When KYGeSe3 [P21/m] is calculated with r2SCAN+rVV10 shifted to the HSE06 gap, the refractive index n (λ → ∞) is 2.64, the ε_∞ is 6.97, the optical constant n at 589 nm is 3.21, the Δn(λ → ∞) is 0.516, the Δn at 589 nm is 1.575 and the photon energy hν at the 1 per micron onset of direct absorption is 1.64 eV. We ran r2SCAN shifted to the HSE06 gap + spin-orbit coupling on RbAt [Fm-3m] and found that its refractive index n (λ → ∞) is 1.81, its ε_∞ is 3.28, its optical constant n at 589 nm is 1.88, its Abbe coefficient is 14, its photon energy hν at the 1 per micron onset of direct absorption is 3.13 eV and its calculated absorption edge offset above E_g is 0.02 eV. When KNaFe2Cl8 [C2/m] is calculated with r2SCAN+U+rVV10 shifted to the HSE06 gap, the refractive index n (λ → ∞) is 1.71, the ε_∞ is 2.93, the optical constant n at 589 nm is 1.77, the Δn(λ → ∞) is 0.044, the Δn at 589 nm is 0.053 and the Abbe coefficient is 16. We ran r2SCAN+U shifted to the HSE06 gap on Cr2VMoO6 [R3] and found that its refractive index n (λ → ∞) is 2.35, its ε_∞ is 5.53, its optical constant n at 589 nm is 2.49, its Δn(λ → ∞) is 0.014, its Δn at 589 nm is 0.008 and its photon energy hν at the 1 per micron onset of direct absorption is 2.37 eV. We ran r2SCAN+rVV10 shifted to the HSE06 gap on K5SbO4Br2 [Amm2] and found that its refractive index n (λ → ∞) is 1.65, its ε_∞ is 2.74, its optical constant n at 589 nm is 1.68, its Δn(λ → ∞) is 0.010, its Δn at 589 nm is 0.010 and its Abbe coefficient is 32. We ran r2SCAN shifted to the HSE06 gap on LiMnS2 [Pnnm] and found that its refractive index n (λ → ∞) is 3.07, its ε_∞ is 9.43, its optical constant n at 589 nm is 3.95, its Δn(λ → ∞) is 0.428, its Δn at 589 nm is 0.306 and its photon energy hν at the 1 per micron onset of direct absorption is 1.92 eV. We ran r2SCAN+rVV10 shifted to the HSE06 gap on RhI2Cl [C2/m] and found that its refractive index n (λ → ∞) is 2.63, its ε_∞ is 6.92, its optical constant n at 589 nm is 3.04, its Δn(λ → ∞) is 0.413, its Δn at 589 nm is 0.650 and its photon energy hν at the 1 per micron onset of direct absorption is 2.29 eV. We ran r2SCAN+rVV10 shifted to the HSE06 gap on Ge3H [R-3m] and found that its refractive index n (λ → ∞) is 3.22, its ε_∞ is 10.4, its optical constant n at 589 nm is 4.10, its Δn(λ → ∞) is 0.518, its Δn at 589 nm is 1.376 and its photon energy hν at the 1 per micron onset of direct absorption is 1.71 eV.